{"formula": "S at the Σ11 (332) symmetric tilt grain boundary about [1-10] in bcc Mo", "case": "replacing molybdenum 1.9 Å from the grain-boundary plane, one solute atom for every 0.93 nm²", "xc": "r2SCAN", "remark": "this method missed its lab check", "E_seg relative to a substitutional site in bulk Mo (negative if bound) [eV]": -1.45}